Relaxed structures from a DFT study of SiHI3 adsorbed on Ni-terminated δ-Ni2Si(100) (axes b < a < c) precovered with 2.9 PF3 per nm²

They can include metastable forms and reference structures, such as a clean host or a free molecule. Learned potentials proposed many of the starting structures, and made any amorphous part.

A slab (F9HI3Ni48P3Si25), relaxed in rev-vdW-DF2 with the first 32 atoms held:
89
Lattice="10.2355 0 0 -0.551 10.2207 0 0 0 27.5" pbc="T T F"
Ni 0.311 1.679 6
Ni 7.85 4.234 6
Ni 5.154 6.789 6
Ni 2.457 9.344 6
Ni 4.737 0.949 6.646
Ni 2.041 3.504 6.646
Ni 9.58 6.059 6.646
Ni 6.883 8.614 6.646
Si 9.008 0.055 6.872
Si 6.311 2.61 6.872
Si 3.615 5.165 6.872
Si 0.918 7.72 6.872
Si 2.542 1.332 7.232
Si -0.155 3.887 7.232
Si 7.384 6.443 7.232
Si 4.687 8.998 7.232
Ni 8.507 2.226 7.459
Ni 5.81 4.782 7.459
Ni 3.114 7.337 7.459
Ni 0.417 9.892 7.459
Ni 6.777 0.401 8.104
Ni 4.081 2.956 8.104
Ni 1.384 5.511 8.104
Ni 8.923 8.067 8.104
Ni 0.762 2.154 8.508
Ni 8.3 4.709 8.508
Ni 5.604 7.264 8.508
Ni 2.907 9.819 8.508
Ni 9.268 0.329 9.154
Ni 6.571 2.884 9.154
Ni 3.874 5.439 9.154
Ni 1.178 7.994 9.154
Si 9.831 6.326 9.225
Si 5.011 1.229 9.338
Si 2.312 3.782 9.31
Si 7.144 8.9 9.35
Si 6.048 5.047 9.728
Si 3.36 7.583 9.748
Si 0.672 10.164 9.721
Si 8.717 2.461 9.809
Ni 2.809 1.614 9.897
Ni 0.087 4.134 9.867
Ni 7.627 6.713 9.879
Ni 4.923 9.234 9.92
Ni 7.171 0.795 10.579
Ni 1.893 5.939 10.603
Ni 9.353 8.618 10.631
Ni 4.585 3.486 10.717
Ni 2.449 9.347 11.034
Ni 0.325 1.619 11.068
Ni 7.738 4.234 11.118
Ni 5.098 6.735 11.094
Ni 9.531 6.013 11.403
Ni 1.981 3.481 11.534
Ni 4.704 0.911 11.554
Ni 6.891 8.525 11.601
Si 0.914 7.677 11.808
Si 10 3.79 12.135
Si 7.333 6.368 12.14
Si 2.505 1.298 12.153
Ni 8.444 2.158 12.245
Si 3.505 5.079 12.197
Si 4.683 8.952 12.221
Si 8.358 10.165 12.215
Si 6.206 2.537 12.282
Ni 3.07 7.307 12.501
Ni 0.385 9.87 12.532
Ni 5.753 4.789 12.704
Ni 1.157 5.469 12.919
Ni 6.725 0.346 12.978
Ni 3.945 2.865 13.054
Ni 9.108 7.843 13.077
H 1.479 0.167 13.906
Si 0.297 8.89 14.531
P 5.873 5.274 14.727
I 9.664 5.894 14.736
P 6.7 0.286 15.043
P 3.353 2.682 15.05
I 2.654 7.9 14.978
F 6.432 6.678 15.203
F 2.694 1.326 15.535
F 2.197 3.64 15.557
F 4.54 5.373 15.584
F 6.698 4.359 15.712
F 5.322 0.338 15.821
F 6.733 9.249 15.795
F 7.444 1.41 15.867
F 4.325 2.846 16.284
I -0.339 9.65 16.787

A slab (F9HI3Ni48P3Si25), relaxed in rev-vdW-DF2 with the first 32 atoms held:
89
Lattice="10.2355 0 0 -0.551 10.2207 0 0 0 27.5" pbc="T T F"
Ni 0.311 1.679 6
Ni 7.85 4.234 6
Ni 5.154 6.789 6
Ni 2.457 9.344 6
Ni 4.737 0.949 6.646
Ni 2.041 3.504 6.646
Ni 9.58 6.059 6.646
Ni 6.883 8.614 6.646
Si 9.008 0.055 6.872
Si 6.311 2.61 6.872
Si 3.615 5.165 6.872
Si 0.918 7.72 6.872
Si 2.542 1.332 7.232
Si -0.155 3.887 7.232
Si 7.384 6.443 7.232
Si 4.687 8.998 7.232
Ni 8.507 2.226 7.459
Ni 5.81 4.782 7.459
Ni 3.114 7.337 7.459
Ni 0.417 9.892 7.459
Ni 6.777 0.401 8.104
Ni 4.081 2.956 8.104
Ni 1.384 5.511 8.104
Ni 8.923 8.067 8.104
Ni 0.762 2.154 8.508
Ni 8.3 4.709 8.508
Ni 5.604 7.264 8.508
Ni 2.907 9.819 8.508
Ni 9.268 0.329 9.154
Ni 6.571 2.884 9.154
Ni 3.874 5.439 9.154
Ni 1.178 7.994 9.154
Si 9.834 6.323 9.236
Si 4.998 1.236 9.343
Si 2.305 3.771 9.336
Si 7.153 8.899 9.322
Si 8.75 2.478 9.718
Si 3.368 7.598 9.746
Si 0.651 10.168 9.729
Si 6.042 5.015 9.807
Ni 2.768 1.578 9.941
Ni 0.088 4.136 9.903
Ni 7.625 6.702 9.865
Ni 4.965 9.28 9.897
Ni 4.469 3.386 10.572
Ni 1.891 5.926 10.595
Ni 9.361 8.615 10.624
Ni 7.266 0.927 10.717
Ni 2.452 9.358 11.003
Ni 0.201 1.611 11.108
Ni 7.874 4.126 11.116
Ni 5.139 6.842 11.059
Ni 9.52 6.033 11.421
Ni 4.723 0.914 11.575
Ni 1.962 3.468 11.577
Ni 6.936 8.544 11.556
Si 0.924 7.691 11.788
Si 4.637 8.947 12.142
Si 6.239 2.525 12.233
Si 10.011 3.778 12.18
Ni 5.758 4.756 12.221
Si 3.504 5.074 12.178
Si 7.353 6.378 12.156
Si 8.39 10.191 12.211
Si 2.551 1.349 12.253
Ni 3.073 7.289 12.45
Ni 0.429 9.888 12.558
Ni 8.458 2.167 12.75
Ni 1.132 5.504 12.93
Ni 6.698 0.201 13.047
Ni 4.051 2.946 12.984
Ni 9.122 7.928 13.056
H 1.802 0.484 13.61
Si 0.426 8.896 14.532
P 8.4 2.631 14.781
I 9.722 6.164 14.84
I 2.775 7.876 14.92
F 5.878 7.865 14.895
P 6.212 9.422 14.885
P 3.915 3.185 15.037
F 7.49 3.861 15.198
F 9.719 3.031 15.565
F 2.486 3.164 15.717
F 4.43 4.53 15.693
F 7.58 9.255 15.666
F 7.844 1.656 15.899
F 4.638 2.181 16.019
F 5.319 9.829 16.122
I 0.239 10.028 16.73

A slab (F9HI3Ni48P3Si25), relaxed in rev-vdW-DF2 with the first 32 atoms held:
89
Lattice="10.2355 0 0 -0.551 10.2207 0 0 0 27.5" pbc="T T F"
Ni 0.311 1.679 6
Ni 7.85 4.234 6
Ni 5.154 6.789 6
Ni 2.457 9.344 6
Ni 4.737 0.949 6.646
Ni 2.041 3.504 6.646
Ni 9.58 6.059 6.646
Ni 6.883 8.614 6.646
Si 9.008 0.055 6.872
Si 6.311 2.61 6.872
Si 3.615 5.165 6.872
Si 0.918 7.72 6.872
Si 2.542 1.332 7.232
Si -0.155 3.887 7.232
Si 7.384 6.443 7.232
Si 4.687 8.998 7.232
Ni 8.507 2.226 7.459
Ni 5.81 4.782 7.459
Ni 3.114 7.337 7.459
Ni 0.417 9.892 7.459
Ni 6.777 0.401 8.104
Ni 4.081 2.956 8.104
Ni 1.384 5.511 8.104
Ni 8.923 8.067 8.104
Ni 0.762 2.154 8.508
Ni 8.3 4.709 8.508
Ni 5.604 7.264 8.508
Ni 2.907 9.819 8.508
Ni 9.268 0.329 9.154
Ni 6.571 2.884 9.154
Ni 3.874 5.439 9.154
Ni 1.178 7.994 9.154
Si 9.828 6.329 9.229
Si 5.012 1.229 9.345
Si 2.308 3.781 9.292
Si 7.146 8.899 9.357
Si 6.05 5.045 9.719
Si 3.366 7.579 9.75
Si 0.673 10.163 9.719
Si 8.715 2.461 9.815
Ni 2.811 1.616 9.891
Ni 0.08 4.137 9.86
Ni 7.622 6.713 9.892
Ni 4.924 9.236 9.922
Ni 7.167 0.794 10.582
Ni 1.89 5.938 10.593
Ni 9.353 8.618 10.632
Ni 4.595 3.486 10.728
Ni 2.459 9.345 11.021
Ni 0.323 1.607 11.079
Ni 7.724 4.237 11.126
Ni 5.115 6.72 11.102
Ni 9.517 6.016 11.408
Ni 1.967 3.486 11.503
Ni 4.699 0.927 11.571
Ni 6.895 8.529 11.611
Si 0.92 7.673 11.798
Si 2.5 1.285 12.137
Si 9.989 3.792 12.127
Ni 8.438 2.158 12.243
Si 3.509 5.084 12.176
Si 7.32 6.37 12.165
Si 4.685 8.963 12.221
Si 8.369 10.167 12.226
Si 6.198 2.539 12.294
Ni 3.081 7.309 12.485
Ni 0.403 9.854 12.537
Ni 5.742 4.774 12.745
Ni 1.158 5.467 12.895
Ni 6.729 0.35 12.985
Ni 3.872 2.883 13.063
Ni 9.118 7.858 13.078
H 1.603 0.121 13.877
Si 0.371 8.864 14.529
P 6.045 5.013 14.795
I 9.736 5.959 14.754
P 2.857 2.947 14.905
F 1.41 2.294 14.959
I 2.767 7.911 14.971
P 6.728 0.276 15.051
F 6.495 6.415 15.383
F 7.125 4.091 15.489
F 2.404 4.339 15.515
F 6.592 9.156 15.779
F 5.393 0.537 15.854
F 7.651 1.265 15.866
F 4.906 4.779 15.869
F 3.406 2.305 16.237
I -0.239 9.665 16.776

A slab (F9HI3Ni48P3Si25), relaxed in rev-vdW-DF2 with the first 32 atoms held:
89
Lattice="10.2355 0 0 -0.551 10.2207 0 0 0 27.5" pbc="T T F"
Ni 0.311 1.679 6
Ni 7.85 4.234 6
Ni 5.154 6.789 6
Ni 2.457 9.344 6
Ni 4.737 0.949 6.646
Ni 2.041 3.504 6.646
Ni 9.58 6.059 6.646
Ni 6.883 8.614 6.646
Si 9.008 0.055 6.872
Si 6.311 2.61 6.872
Si 3.615 5.165 6.872
Si 0.918 7.72 6.872
Si 2.542 1.332 7.232
Si -0.155 3.887 7.232
Si 7.384 6.443 7.232
Si 4.687 8.998 7.232
Ni 8.507 2.226 7.459
Ni 5.81 4.782 7.459
Ni 3.114 7.337 7.459
Ni 0.417 9.892 7.459
Ni 6.777 0.401 8.104
Ni 4.081 2.956 8.104
Ni 1.384 5.511 8.104
Ni 8.923 8.067 8.104
Ni 0.762 2.154 8.508
Ni 8.3 4.709 8.508
Ni 5.604 7.264 8.508
Ni 2.907 9.819 8.508
Ni 9.268 0.329 9.154
Ni 6.571 2.884 9.154
Ni 3.874 5.439 9.154
Ni 1.178 7.994 9.154
Si 4.993 1.221 9.287
Si 2.296 3.777 9.311
Si 9.843 6.34 9.324
Si 7.15 8.898 9.319
Si 0.647 10.151 9.725
Si 8.761 2.467 9.751
Si 6.072 5.045 9.752
Si 3.338 7.584 9.799
Ni 2.773 1.584 9.901
Ni 0.071 4.129 9.908
Ni 7.645 6.728 9.915
Ni 4.928 9.255 9.898
Ni 4.517 3.453 10.535
Ni 1.767 5.933 10.548
Ni 7.283 0.866 10.624
Ni 9.422 8.589 10.713
Ni 0.265 1.576 11.117
Ni 7.852 4.193 11.07
Ni 5.193 6.757 11.078
Ni 2.361 9.366 11.064
Ni 4.673 0.904 11.496
Ni 1.977 3.44 11.528
Ni 9.545 6.029 11.542
Ni 6.827 8.622 11.529
Si 6.261 2.545 11.926
Si 3.534 5.077 12.044
Si 2.485 1.301 12.206
Si -0.182 3.861 12.218
Si 7.335 6.369 12.174
Ni 3.069 7.291 12.201
Si 0.826 7.637 12.225
Si 4.603 8.965 12.2
Si 8.378 10.192 12.233
Ni 5.782 4.723 12.466
Ni 8.487 2.216 12.564
Ni 0.398 9.849 12.716
Ni 4.034 2.886 12.895
Ni 1.366 5.462 12.948
Ni 6.625 0.394 12.965
Ni 8.768 7.951 13.038
H 6.37 10.032 14.34
P 1.139 9.922 14.671
Si 6.502 1.498 14.831
I 5.29 3.969 14.89
P 7.915 7.666 14.933
F 2.651 9.506 14.874
P 1.626 5.458 15.004
F 6.329 7.617 15.01
I 8.866 2.44 15.198
F 1.729 1.053 15.492
F 2.887 6.211 15.605
F 8.159 6.307 15.702
F 1.814 4.085 15.773
F 0.55 9.011 15.819
F 0.554 6.085 15.978
F 8.121 8.659 16.146
I 5.665 0.743 17.043

A slab (F9HI3Ni48P3Si25), relaxed in rev-vdW-DF2 with the first 32 atoms held:
89
Lattice="10.2355 0 0 -0.551 10.2207 0 0 0 27.5" pbc="T T F"
Ni 0.311 1.679 6
Ni 7.85 4.234 6
Ni 5.154 6.789 6
Ni 2.457 9.344 6
Ni 4.737 0.949 6.646
Ni 2.041 3.504 6.646
Ni 9.58 6.059 6.646
Ni 6.883 8.614 6.646
Si 9.008 0.055 6.872
Si 6.311 2.61 6.872
Si 3.615 5.165 6.872
Si 0.918 7.72 6.872
Si 2.542 1.332 7.232
Si -0.155 3.887 7.232
Si 7.384 6.443 7.232
Si 4.687 8.998 7.232
Ni 8.507 2.226 7.459
Ni 5.81 4.782 7.459
Ni 3.114 7.337 7.459
Ni 0.417 9.892 7.459
Ni 6.777 0.401 8.104
Ni 4.081 2.956 8.104
Ni 1.384 5.511 8.104
Ni 8.923 8.067 8.104
Ni 0.762 2.154 8.508
Ni 8.3 4.709 8.508
Ni 5.604 7.264 8.508
Ni 2.907 9.819 8.508
Ni 9.268 0.329 9.154
Ni 6.571 2.884 9.154
Ni 3.874 5.439 9.154
Ni 1.178 7.994 9.154
Si 4.995 1.22 9.29
Si 2.295 3.779 9.31
Si 9.844 6.34 9.323
Si 7.15 8.898 9.319
Si 8.759 2.468 9.75
Si 0.646 10.152 9.726
Si 6.072 5.044 9.752
Si 3.339 7.585 9.8
Ni 2.776 1.585 9.895
Ni 0.07 4.129 9.908
Ni 7.645 6.727 9.913
Ni 4.928 9.253 9.901
Ni 4.519 3.451 10.535
Ni 1.768 5.934 10.547
Ni 7.282 0.866 10.623
Ni 9.422 8.592 10.715
Ni 0.262 1.584 11.109
Ni 7.85 4.192 11.074
Ni 5.192 6.751 11.083
Ni 2.357 9.366 11.069
Ni 4.677 0.9 11.5
Ni 1.973 3.444 11.527
Ni 9.548 6.03 11.54
Ni 6.832 8.616 11.529
Si 6.259 2.538 11.934
Si 3.537 5.078 12.043
Si 2.485 1.301 12.188
Si -0.182 3.865 12.223
Si 7.336 6.366 12.171
Ni 3.068 7.294 12.202
Si 0.823 7.646 12.229
Si 4.606 8.959 12.207
Si 8.379 10.194 12.23
Ni 5.784 4.715 12.476
Ni 8.486 2.216 12.567
Ni 0.392 9.864 12.72
Ni 4.022 2.892 12.888
Ni 1.37 5.469 12.948
Ni 6.635 0.377 12.966
Ni 8.774 7.949 13.042
H 6.399 9.986 14.321
P 1.086 10.052 14.688
Si 6.534 1.464 14.841
I 5.278 3.906 14.901
P 7.949 7.55 14.933
P 1.637 5.61 14.997
F 6.364 7.5 15.024
F 2.501 9.41 14.984
I 8.886 2.43 15.206
F 1.904 1.253 15.338
F 3 6.214 15.539
F 8.212 6.126 15.575
F 1.608 4.319 15.916
F 0.682 6.514 15.876
F 0.328 9.433 15.922
F 8.163 8.421 16.233
I 5.702 0.669 17.04

A slab (F9HI3Ni48P3Si25), relaxed in rev-vdW-DF2 with the first 32 atoms held:
89
Lattice="10.2355 0 0 -0.551 10.2207 0 0 0 27.5" pbc="T T F"
Ni 0.311 1.679 6
Ni 7.85 4.234 6
Ni 5.154 6.789 6
Ni 2.457 9.344 6
Ni 4.737 0.949 6.646
Ni 2.041 3.504 6.646
Ni 9.58 6.059 6.646
Ni 6.883 8.614 6.646
Si 9.008 0.055 6.872
Si 6.311 2.61 6.872
Si 3.615 5.165 6.872
Si 0.918 7.72 6.872
Si 2.542 1.332 7.232
Si -0.155 3.887 7.232
Si 7.384 6.443 7.232
Si 4.687 8.998 7.232
Ni 8.507 2.226 7.459
Ni 5.81 4.782 7.459
Ni 3.114 7.337 7.459
Ni 0.417 9.892 7.459
Ni 6.777 0.401 8.104
Ni 4.081 2.956 8.104
Ni 1.384 5.511 8.104
Ni 8.923 8.067 8.104
Ni 0.762 2.154 8.508
Ni 8.3 4.709 8.508
Ni 5.604 7.264 8.508
Ni 2.907 9.819 8.508
Ni 9.268 0.329 9.154
Ni 6.571 2.884 9.154
Ni 3.874 5.439 9.154
Ni 1.178 7.994 9.154
Si 4.999 1.219 9.313
Si 2.293 3.777 9.304
Si 9.839 6.325 9.299
Si 7.138 8.89 9.311
Si 8.728 2.46 9.794
Si 6.034 5.014 9.792
Si 3.343 7.579 9.777
Si 0.638 10.13 9.791
Ni 2.778 1.581 9.899
Ni 0.074 4.128 9.915
Ni 7.62 6.691 9.897
Ni 4.919 9.241 9.919
Ni 7.184 0.83 10.571
Ni 4.487 3.383 10.569
Ni 1.807 5.957 10.558
Ni 9.327 8.496 10.566
Ni 0.346 1.717 11.054
Ni 7.885 4.27 11.054
Ni 5.189 6.825 11.054
Ni 2.492 9.382 11.053
Ni 4.728 0.931 11.533
Ni 2.004 3.497 11.523
Ni 9.576 6.022 11.518
Ni 6.869 8.601 11.531
Si 3.558 5.099 12.108
Si 0.856 7.664 12.104
Si 2.52 1.315 12.197
Ni 8.489 2.209 12.235
Si 6.239 2.545 12.212
Si 7.367 6.417 12.192
Si 4.692 9.001 12.245
Si 8.398 10.201 12.204
Si -0.156 3.887 12.263
Ni 5.787 4.755 12.254
Ni 3.109 7.333 12.256
Ni 0.392 9.869 12.252
Ni 4.013 2.923 12.942
Ni 8.897 7.996 12.936
Ni 6.767 0.386 12.974
Ni 1.38 5.518 12.955
P 8.745 7.538 14.945
P 6.962 0.554 15.035
P 3.615 2.731 14.966
I 2.554 6.55 15.143
F 9.087 6.059 15.403
F 2.142 2.995 15.481
F 3.797 1.308 15.638
F 8.388 0.317 15.682
F 6.685 1.958 15.711
F 7.334 7.633 15.656
F 9.594 8.292 16.05
F 5.573 9.885 16.032
F 4.379 3.583 16.054
Si 1.794 6.645 17.6
H 0.357 6.28 17.654
I 2.133 8.95 18.332
I 3.046 5.066 18.983

A slab (F9HI3Ni48P3Si25), relaxed in rev-vdW-DF2 with the first 32 atoms held:
89
Lattice="10.2355 0 0 -0.551 10.2207 0 0 0 27.5" pbc="T T F"
Ni 0.311 1.679 6
Ni 7.85 4.234 6
Ni 5.154 6.789 6
Ni 2.457 9.344 6
Ni 4.737 0.949 6.646
Ni 2.041 3.504 6.646
Ni 9.58 6.059 6.646
Ni 6.883 8.614 6.646
Si 9.008 0.055 6.872
Si 6.311 2.61 6.872
Si 3.615 5.165 6.872
Si 0.918 7.72 6.872
Si 2.542 1.332 7.232
Si -0.155 3.887 7.232
Si 7.384 6.443 7.232
Si 4.687 8.998 7.232
Ni 8.507 2.226 7.459
Ni 5.81 4.782 7.459
Ni 3.114 7.337 7.459
Ni 0.417 9.892 7.459
Ni 6.777 0.401 8.104
Ni 4.081 2.956 8.104
Ni 1.384 5.511 8.104
Ni 8.923 8.067 8.104
Ni 0.762 2.154 8.508
Ni 8.3 4.709 8.508
Ni 5.604 7.264 8.508
Ni 2.907 9.819 8.508
Ni 9.268 0.329 9.154
Ni 6.571 2.884 9.154
Ni 3.874 5.439 9.154
Ni 1.178 7.994 9.154
Si 4.998 1.224 9.324
Si 2.296 3.776 9.305
Si 9.837 6.328 9.303
Si 7.143 8.888 9.321
Si 8.722 2.456 9.799
Si 6.03 5.011 9.798
Si 3.344 7.578 9.782
Si 0.637 10.128 9.793
Ni 2.774 1.578 9.907
Ni 0.074 4.129 9.905
Ni 7.614 6.685 9.91
Ni 4.922 9.245 9.916
Ni 1.805 5.952 10.532
Ni 7.179 0.825 10.576
Ni 4.477 3.393 10.579
Ni 9.338 8.489 10.569
Ni 0.336 1.717 11.054
Ni 7.882 4.265 11.053
Ni 5.192 6.825 11.057
Ni 2.495 9.385 11.052
Ni 4.72 0.942 11.547
Ni 2.01 3.485 11.521
Ni 9.556 6.028 11.518
Ni 6.88 8.588 11.543
Si 0.862 7.658 12.141
Si 2.527 1.322 12.22
Ni 8.471 2.195 12.247
Si -0.182 3.862 12.229
Ni 5.792 4.756 12.25
Si 3.551 5.102 12.183
Si 7.376 6.425 12.234
Ni 3.093 7.314 12.239
Si 4.68 8.986 12.224
Ni 0.399 9.877 12.244
Si 8.394 10.198 12.216
Si 6.231 2.537 12.262
Ni 1.342 5.477 12.863
Ni 6.75 0.357 12.969
Ni 4.017 2.94 12.971
Ni 8.923 8.014 12.959
P 6.773 0.269 15.04
P 3.607 3.107 15.001
P 9.268 7.712 14.986
F 2.269 3.865 15.395
F -0.05 6.475 15.374
F 8.162 0.131 15.782
F -0.206 8.799 15.836
F 5.454 9.34 15.8
F 6.225 1.491 15.881
F 3.377 1.817 15.88
F 4.574 3.886 15.971
F 8.08 7.42 15.98
I 9.033 3.457 17.075
H 1.569 4.549 18.35
Si 0.176 4.444 18.854
I 9.624 6.695 19.403
I 0.176 3.004 20.832

A slab (F9Ni48P3Si24), relaxed in rev-vdW-DF2 with the first 32 atoms held:
84
Lattice="10.2355 0 0 -0.551 10.2207 0 0 0 27.5" pbc="T T F"
Ni 0.311 1.679 6
Ni 7.85 4.234 6
Ni 5.154 6.789 6
Ni 2.457 9.344 6
Ni 4.737 0.949 6.646
Ni 2.041 3.504 6.646
Ni 9.58 6.059 6.646
Ni 6.883 8.614 6.646
Si 9.008 0.055 6.872
Si 6.311 2.61 6.872
Si 3.615 5.165 6.872
Si 0.918 7.72 6.872
Si 2.542 1.332 7.232
Si -0.155 3.887 7.232
Si 7.384 6.443 7.232
Si 4.687 8.998 7.232
Ni 8.507 2.226 7.459
Ni 5.81 4.782 7.459
Ni 3.114 7.337 7.459
Ni 0.417 9.892 7.459
Ni 6.777 0.401 8.104
Ni 4.081 2.956 8.104
Ni 1.384 5.511 8.104
Ni 8.923 8.067 8.104
Ni 0.762 2.154 8.508
Ni 8.3 4.709 8.508
Ni 5.604 7.264 8.508
Ni 2.907 9.819 8.508
Ni 9.268 0.329 9.154
Ni 6.571 2.884 9.154
Ni 3.874 5.439 9.154
Ni 1.178 7.994 9.154
Si 5.008 1.226 9.314
Si 2.297 3.791 9.317
Si 9.841 6.331 9.34
Si 7.147 8.885 9.323
Si 6.047 5.034 9.719
Si 8.714 2.465 9.807
Si 3.341 7.568 9.795
Si 0.656 10.14 9.785
Ni 2.807 1.612 9.891
Ni 0.065 4.125 9.92
Ni 7.622 6.685 9.911
Ni 4.917 9.233 9.908
Ni 1.777 5.965 10.536
Ni 9.355 8.496 10.528
Ni 7.189 0.805 10.571
Ni 4.583 3.497 10.711
Ni 0.343 1.713 11.051
Ni 7.744 4.255 11.089
Ni 5.182 6.715 11.066
Ni 2.502 9.387 11.052
Ni 4.74 0.937 11.527
Ni 2.023 3.482 11.528
Ni 6.828 8.56 11.535
Ni 9.544 5.994 11.565
Si 2.514 1.291 12.158
Ni 8.474 2.192 12.228
Si 3.546 5.087 12.22
Si 7.361 6.397 12.209
Ni 3.08 7.307 12.221
Si 4.667 8.978 12.233
Ni 0.385 9.845 12.227
Si 8.382 10.188 12.165
Si 6.229 2.554 12.269
Si -0.182 3.849 12.25
Si 0.836 7.622 12.277
Ni 5.781 4.791 12.71
Ni 1.348 5.448 12.889
Ni 8.869 8.012 12.857
Ni 6.753 0.357 12.966
Ni 3.974 2.846 13.032
P 5.879 5.343 14.721
P 7.005 0.197 15.021
P 3.504 2.399 15.014
F 6.242 6.83 15.131
F 2.972 0.945 15.345
F 4.593 5.238 15.636
F 7.578 9.44 15.555
F 2.346 3.21 15.718
F 6.901 4.598 15.659
F 7.418 1.469 15.857
F 5.276 9.914 15.942
F 4.58 2.479 16.17
